Calculated properties

InGaZnO$_4$ in a low-density amorphous state at 5.53 g/cm³, Zn atom (bonded to 3 O; to 4 O without the defect; 2.94 Å from the defect) at interstitial H (charge -1; as a hydroxyl; nearest metals Ga at 2.3 Å, Zn at 2.6 Å, In at 2.8 Å, In at 2.8 Å and Zn at 2.9 Å) by HSE06 on r2SCAN geometries (remark: such values missed their lab check; a learned potential made the glass; it may ionize in a larger cell; metals trap two of the electrons, and in HSE06 such forms are almost never as stable as charge +1; includes a lasting rearrangement of the glass) → quadrupole coupling C_Q of ⁶⁷Zn 59.1 MHz